Computed values

HCOO on Ru(0001) precovered with 1.3 ethylbenzene molecules per nm², 1.59 nm² cell, PhEt: ethylbenzene by r2SCAN+rVV10//rev-vdW-DF2 (remark: the same calculation in rev-vdW-DF2 missed its lab check on clean surfaces; the clean surface's cell may differ in width) -> ΔE_ads relative to the clean surface (positive = weaker adsorption) -0.08 eV
gas-phase reaction Ti(NEtMe)(OMe)3 → Ti(NHMe)(OMe)3 + C2H4 by ωB97M-V//PBE0-D3(BJ) (remark: not checked against measurements) -> enthalpy of activation at 298 K (one step) 278.7 kJ mol⁻¹, activation Gibbs energy ΔG‡ at 298 K and 1 bar for a single step 279 kJ mol⁻¹, activation Gibbs energy ΔG‡ at 500 K and 1 bar for a single step 279 kJ mol⁻¹, activation Gibbs energy ΔG‡ at 700 K and 1 bar for a single step 279 kJ mol⁻¹
Al(CH3CH(CH2)CH3)3* + CuCl* → Al(CH3CH(CH2)CH3)3Cl* + Cu* on the Al-terminated θ-CuAl2(001) surface by harmonic transition-state theory on r2SCAN+rVV10//rev-vdW-DF2 (remark: the same calculation in rev-vdW-DF2 missed its lab check on barriers; the surface itself rearranges; only an estimate, as no saddle converged; further bonds break past the saddle) -> common logarithm of the rate constant of the back reaction in s⁻¹ per site, at 300 °C and unit coverages 2.2
clean MgO(100), C atom (bonded to O and Mg of the surface) of reacted CF2 (split into CO (with O from the slab, on Mg) and 2 × F (on Mg)), surface coverage 0.71 nm⁻² by r2SCAN+rVV10 (remark: other products may be lower) -> C–O bond length to the surface 1.13 Å, C–Mg bond length to the surface 2.35 Å, height relative to the topmost heavy atom of the surface before adsorption 2.4 Å
clean Si(100)-p(2×2) with buckled dimers, surface Si atom (bonded to 3 Si, and to Al of the adsorbate; 0.2 Å below the adsorbate-free surface's top heavy atom) beside intact adsorbed AlEt3, surface coverage 0.85 nm⁻² by PBEsol ΔSCF on r2SCAN+rVV10 geometries (remark: its lab check passed, but had no case like this; at best metastable, as a reacted form is lower) -> Si 2p3/2 core ionization energy (relative to the vacuum level of the surface with no adsorbate, calibrated using one experimental peak) 104.00 eV, XPS chemical shift of Si 2p3/2 from the substrate component -0.35 eV
a 2-atom Mo cluster on hydroxylated α-Al2O3(0001), with 15.3 bridging OH per nm², lowest form found, unreacted with the surface by r2SCAN+rVV10 (remark: this method missed its lab check; rests on an intact structure that is metastable against reacting with the surface) -> island binding energy per atom with respect to well-separated adatoms (> 0 if bound) 1.44 eV, detachment energy of one atom to an isolated adatom 2.88 eV
SiCl adsorbed on Si-terminated C54-TiSi2(111) precovered with 17.6 Si per nm², 1.36 nm² cell by rev-vdW-DF2 (remark: the surface itself rearranges; the layer rearranges into a lower form than its reference; an adsorbed state may be short-lived; the layer has a lower arrangement that the search missed; the search may have missed a lower arrangement of the layer) -> net adsorbate charge (Bader partitioning of the electron density) -0.06 e, adsorbate-induced work function change 0.27 eV, highest unscaled harmonic adsorbate frequency ω_max 496 1/cm
CH3CHNH* → CH3CNH* + H* on Rh(111) by rev-vdW-DF2 (remark: this method missed its lab check) -> activation barrier relative to the adsorbed reactant 0.37 eV, ETS relative to the gas-phase reactant -1.26 eV
the C11b MoSi2(110) / 2.8 N atoms per nm² / C11b MoSi2(110) junction, listed from the bottom up, close-packed rows parallel by r²SCAN (remark: this method missed its lab check; an idealized interface) -> lowest work of separation over all cuts 2.68 J m⁻²
amorphous In-Ga-Zn-O (In:Ga:Zn = 5:1:3), Zn atom (bonded to 3 O; to 4 O without the defect; 1.77 Å from the defect) at an O vacancy (charge 0; the missing O was bonded to 2 In and 2 Zn; nearest metals In at 1.4 Å, Zn at 1.8 Å, Zn at 2.6 Å, In at 2.6 Å and Zn at 3.1 Å) by r²SCAN (remark: not checked against measurements; a learned potential made the glass; with the core hole its sign may differ) -> initial-state chemical shift of the Zn 1s binding energy from its mean in the defect-free film 0.39 eV, initial-state contribution to the Zn 1s binding energy shift, referenced to the same atom with no defect present 0.78 eV
bare W(110), reaction MoCl5 → MoCl4* + Cl* at a full inhibitor layer of acetylacetone (enol) (bound by Hacac → C5H7O2* + ½ H2; 2.7 per nm²), 1.48 nm² cell by r2SCAN+rVV10 (remark: not checked against measurements; other bonds change too; the inhibitors move aside, over an unknown barrier) -> reaction energy to the adsorbed products, relative to the separated reactants -1.93 eV
OH-terminated α-cristobalite SiO2(101) bearing 4.9 single Si–OH groups per square nanometer, Ru atom (in C7H5O2Ru; bonded to 7 C, and to O of the surface) of the adsorbed product of the step O-H* + RuCpEt(CO)2 → O-Ru(C5H5)(CO)2* + C2H6, surface coverage 0.61 nm⁻² by r2SCAN ΔSCF on r2SCAN+rVV10 geometries (remark: its lab check passed, but had no case like this; its calibration, in a metal, may not carry over; the product may have lower forms; less sure for a transition metal in a compound) -> Ru 3d5/2 core ionization energy (relative to the vacuum level of the surface with no adsorbate, calibrated using one experimental peak) 288.46 eV
LaCl3⁺ + C2H4 dissociation channel of isolated LaCl3(C2H4)⁺ by ωB97M-V//ωB97X-D3(BJ) (remark: not checked against measurements) -> dissociation energy (T = 0 K) 1.22 eV
gaseous trimethoxyphosphine (P(OMe)3), P atom (bonded to 3 O), isolated molecule by HSE06 ΔSCF on r2SCAN+rVV10 geometries -> P 2p3/2 BE (vs. E_vac, one-point calibration to experiment) 138.35 eV, ΔBE(P 2p3/2) vs. gas-phase PH3 (reference P bonded to 3 H) 1.31 eV
OSG (SiCOH) with a Si-CH2-Si to Si-O-Si ratio of 1:3 (Si32C16O48H32 cell), one HF molecule, energetically preferred site in one glass model, centered 2.26 Å from the nearest atom of the unperturbed network, closest approach H–O at 1.65 Å by r2SCAN on r2SCAN+rVV10 geometries (remark: not checked against measurements; the glass is a bond-switching model) -> ΔE_sol (free gas → dissolved state, negative if exothermic) -0.47 eV
amorphous In-Ga oxide (In:Ga = 1:2), Ga atom (neighbours O at 1.81, 1.82 and 1.91 Å; nearest metal Ga at 3.18 Å; 1.68 Å from the defect) with the most spin in its sphere at an O vacancy (charge +1; the missing O was bonded to 2 In and 1 Ga; nearest metals Ga at 1.7 Å, In at 2.0 Å, In at 2.3 Å, Ga at 3.4 Å and Ga at 3.4 Å) by r²SCAN (remark: not checked against measurements; a learned potential made the glass; this method's Ga and In couplings were 30 to 70% too small in two measured radicals; the isotropic part lacks core polarization; this form is never the stable one in HSE06) -> A_iso(⁶⁹Ga) 1318 MHz, principal value of A(⁶⁹Ga) with the smallest magnitude 1259 MHz, intermediate-magnitude principal value of the ⁶⁹Ga hyperfine tensor 1261 MHz, principal ⁶⁹Ga hyperfine coupling constant of largest magnitude 1434 MHz
CHNH(ads) → CH(ads) + NH(ads) on Ir(111) by harmonic transition-state theory on RPBE//rev-vdW-DF2 -> log₁₀ of the forward rate constant kf (s⁻¹) at 200 °C -2.3, log₁₀ of the forward rate constant kf (s⁻¹) at 300 °C 0.4, log₁₀ of the forward rate constant kf (s⁻¹) at 400 °C 2.3, common logarithm of the rate constant of the back reaction in s⁻¹ per site, at 300 °C and unit coverages -4.0
Cp/Al-terminated Al3Ti(110), slab cell with a surface area of 1.4 nm² by r2SCAN+rVV10//rev-vdW-DF2 (remark: not checked against measurements; lies above a mixture of thinner and denser layers in rev-vdW-DF2) -> average formation energy per adsorbate at a coverage of 5.0 nm⁻², relative to gas-phase CH4 and H2 6.65 eV
reaction CH3C(O)OOH + SiH4 → CH3COOH + SiH3(OH) in aqueous solution, in pure water, 1 M undissociated molecules, continuum solvation only by r2SCAN-D4/SMD//B3LYP-D4 (remark: checked against only a few measurements) -> free energy of reaction ΔGr (T = 25 °C) -402.0 kJ mol⁻¹
non-crystalline In-Ga oxide of metal composition In:Ga = 3:1, O atom (bonded to 2 In and 1 Ga; 3.88 Å from the defect) at interstitial H (charge -1; as a hydroxyl; nearest metals In at 2.6 Å, In at 2.7 Å, In at 2.8 Å, In at 2.9 Å and In at 3.1 Å) by r²SCAN (remark: such values missed their lab check; a learned potential made the glass; it may ionize in a larger cell; metals trap two of the electrons, and in HSE06 such forms are almost never as stable as charge +1) -> ¹⁷O C_Q 5.55 MHz, asymmetry ηQ of the quadrupole coupling tensor 0.65
the gas-phase reaction Mo(iPrCp)2H2 + NH3 → Mo(iPrCp)H2(NH2) + iPrCpH by ωB97M-V//PBE0-D3(BJ) (remark: not checked against measurements) -> reaction enthalpy at 298 K 221.6 kJ mol⁻¹, reaction Gibbs free energy at 298 K and 1 bar 199 kJ mol⁻¹, reaction Gibbs free energy at 500 K and 1 bar 182 kJ mol⁻¹, reaction Gibbs free energy at 700 K and 1 bar 165 kJ mol⁻¹
process TeOF4(g) + e⁻ → TeF4(g) + O⁺(g) + 2e⁻ by ωB97M-V//ωB97X-D3(BJ) (remark: not checked against measurements) -> 0 K thermochemical limit for the reaction 15.42 eV
MoCl2* → MoCl* + Cl* on Mo(111) by optB88-vdW//rev-vdW-DF2 (remark: this method puts whole depositions too far uphill) -> energy change of the surface reaction, each species adsorbed on its own -0.03 eV
gas-phase reaction AlH2(MeCp) → AlH + MeCpH, MeCpH: 1-methylcyclopentadiene by transition-state theory on PBE0-D3(BJ) with Lindemann falloff (remark: the same calculation in ωB97M-V missed its lab check on main-group rates; the saddle lies below the separated products; a bond opens before this saddle, over an unknown barrier) -> log10 of the upper-bound first-order rate constant (s⁻¹) at 300 °C under 100 Pa of N2 -5.6
reaction of WCl5 with N2H4 to form W(NH2NH)Cl4 and HCl in the gas phase by PBE0-D3(BJ)//ωB97X-D3(BJ) (remark: the same calculation in ωB97M-V missed its lab check on activation energies; a lower saddle may exist; a far lower saddle may exist; strong spin-orbit coupling is left out) -> transition-state enthalpy at 298 K (relative to the separated reactants, doublet path, step 1 of 2) -43.7 kJ/mol
amorphous Si2N2O, reaction Si-N + H2O → Si-OH + H-N of one molecule with one Si-N bond, at one 1.88 Å bond picked for a low transition state, with the attacked Si bonded to 4 N, and the leaving N to 3 Si at angles of 89° and 156° to the bond by PBE0-D3(BJ) on r2SCAN+rVV10 geometries (remark: barely checked against measurements; a learned potential made the glass; other bonds change too; probably about 0.2 eV too low, to judge by coupled cluster on molecules) -> energy of the transition state with respect to the separated reactants (free molecule and glass) 0.02 eV, energy barrier relative to the most stable pre-reaction complex at the bond 0.10 eV
gaseous Ni(OH)(acac), name: (acetylacetonato)(hydroxo)nickel by binary-encounter-Bethe (BEB) theory on Hartree-Fock orbitals with an ωB97M-V threshold (remark: not checked against measurements; its ionization threshold is unsure; Hartree-Fock's electronic state may differ from DFT's) -> total electron-impact ionization cross section Q_ion(70 eV) 16.7 Å², total electron-impact ionization cross section Q_ion(100 eV) 17.1 Å², total electron-impact ionization cross section Q_ion(200 eV) 14.8 Å², total electron-impact ionization cross section Q_ion(500 eV) 9.40 Å², total electron-impact ionization cross section Q_ion(1000 eV) 5.91 Å²
gas-phase ion-pair formation e⁻ + RhCp2 → RhCp⁺ + Cp⁻ + e⁻ by B2GP-PLYP-D3(BJ)//ωB97X-D3(BJ) (remark: not checked against measurements) -> 0 K thermochemical limit for the reaction 8.72 eV
Pd2Si (palladium silicide) (space group P-62m), random substitution of palladium by silicon, concentration 9% on the palladium sublattice, 5.8 per 100 sites overall, frozen ions, orientationally averaged by PBEsol + Kubo-Greenwood (remark: not checked against measurements; part may come from the host's own distortion; many defects may have changed form on relaxing; a cell changed shape, which a film might not allow) -> residual resistivity ρ0 134 μΩ-cm, specific residual resistivity of the defects ρ0/c 23 μΩ cm per % of sites
amorphous In-Ga-Zn-O (In:Ga:Zn = 3:2:1), In atom (bonded to 5 O; 3.13 Å from the defect) at interstitial H (charge +1; as a hydroxyl; nearest metals In at 2.6 Å, Ga at 2.6 Å, In at 2.8 Å, In at 3.1 Å and In at 3.1 Å) by LAK on r2SCAN geometries (remark: such values missed their lab check, which had only other elements; a learned potential made the glass; includes a lasting rearrangement of the glass) -> ¹¹⁵In quadrupolar coupling constant C_Q -205 MHz
gas-phase dissociative electron attachment e⁻ + Hf(NMe2)(OH)2 → Hf(NMe2)(OH) + OH⁻ by r2SCAN-D4//ωB97X-D3(BJ) (remark: not checked against measurements) -> 0 K thermochemical limit for the reaction 4.24 eV
interstitial C near SiO2 on the (0001) and (000-1) faces of 4H-SiC, amorphous SiO2 on 4H-SiC(000-1) (C face), interface no. 2, 0.9 Å from the interface into the SiO2, coordinated by 2 O + 1 Si at q = +1 and by 2 O + 2 Si at q = -2 by HSE06 (remark: one site in one model; one charge is only metastable; includes a wider rearrangement of the stack; the defect moves or rebonds away from this site; not converged with the cell's size; its depth differs with its charge; this method missed its lab check) -> defect level (-1/-2) above EV of 4H-SiC 3.92 eV, -1/-2 transition level below the CBM of 4H-SiC -0.79 eV, Fermi level above the amorphous SiO2 VBM at which charge states -1 and -2 have equal formation energy 6.23 eV, EC − Et (-1/-2, a-SiO2) 1.24 eV